Computed values

Crystal	Symmetry	Case	observed	Method	Remark	Result
orthorhombic CaGa₂Al (0 0 1)	Pnma	16.7 Å slab	-	HSE	-	calculated band gap 0.00 eV
orthorhombic Y₂ZrCo₂ (1 0 0)	Immm	7.5 Å slab	-	HSE	doubtful: it includes the strain energy of another functional's geometry	surface energy 1.26 J/m2
trigonal Ce₂N₂Se (11-20)	P-3m1	7.8 Å slab	-	TASK	-	ionization potential 4.21 eV
V₄Ni₂P₃	-	thin film exposing the (010) face, ~10 Å thick ({10-10} of the parent hexagonal lattice), outermost V replaced by Ta	-	GGA-PBEsol	-	work function 4.06 eV
tetragonal TiIr₂Ga	I4/mmm	-	-	r2SCAN+SOC	-	density of states within about 0.4 eV of the Fermi level 0.275 states/eV per atom
rhombohedral BaRhZn₂ (11-20)	R3m	4.4 Å slab	-	HSE	-	density of states within about 0.2 eV of the Fermi level 0.335 states/eV per atom
La2Ru3CoGa4	C222	-	-	r²SCAN	doubtful: the average over energy may be far from the value at the Fermi level itself, and can even change the other way	density of states within about 0.4 eV of the Fermi level 0.659 states/eV per atom
cubic Fr₃IrF₆	Fm-3m	neutral Fr vacancy defect (Vac_Fr) (12-fold site), 40-site supercell	-	r2SCAN-L	-	net spin moment of the cell 1 μB; largest spin moment on one atom 0.186 μB
rhombohedral In₂O₃	-	-	a = 5.487, c = 14.51 Å (α, corundum)	r²SCAN	-	lattice constant a 5.508 Å; lattice constant c 14.56 Å
orthorhombic SrNiO₃ (0 0 1)	Pnma	8.0 Å slab	-	HISS	-	magnetic moment 0.27 μB/atom
orthorhombic ordered GaTe₀.₅Se₀.₅	Pnma	two-dimensional structure, 1 monolayer	-	r2SCAN+rVV10	doubtful: it includes the strain energy of another functional's geometry	formation energy -0.48 eV/atom
orthorhombic Sr₂IrAuIn₄	Amm2	neutral In vacancy defect (Vac_In) (12-fold site), 32 atoms per supercell, pure elements as reference	-	SevenNet-0 (machine-learned potential)	-	formation energy 1.07 eV